## Ni2TaHf3(110) surface (space group Fmm2), d_slab = 8.8 Å
HSE06 results
calculated E_g: 0.00 eV

## W3V5 (space group Cmmm)
HSE06 results
calculated E_g: 0.00 eV